crystal & space group & system & functional & remark & ionization potential [eV] & measured \\
\hline
Li$_2$O(111) slab & Fm$\bar{3}$m, no. 225 & 7.9 Å film & MS2 & - & 3.99 & - \\
SnSi$_2$Ge$_3$(11$\bar{2}$0) slab & P3m1, no. 156 & 6.1 Å film, hydrogen-capped & r2SCAN & - & 4.83 & - \\
TaLaBa$_2$O$_6$(010) slab & C2/m, no. 12 & 6.0 Å film & r2SCAN & - & 4.70 & - \\
Ga$_3$In$_3$S$_3$TeSe$_2$ & - & 2D slab & LDA & doubtful & 5.75 & - \\
4H-SnS$_2$ & - & 2D slab, 2 layers & PBE+D3(BJ) & - & 6.72 & SnS2 (P-3m1): ionisation energy 6.44 eV (single crystal, 300 K, slight surface contamination, possible band bending, XPS) \\
Ti$_3$ZrO$_8$(010) slab & Cmmm, no. 65 & 9.8 Å film & r2SCAN & - & 7.36 & - \\
SiGe & Pmna & (100) surface, 6.0 Å film, hydrogen-capped & PBE & - & 4.76 & - \\
TiMgO$_3$ & - & thin (0001)-oriented layer, about 9 Å thick, with Si for the outermost Ti & PBE & - & 7.22 & - \\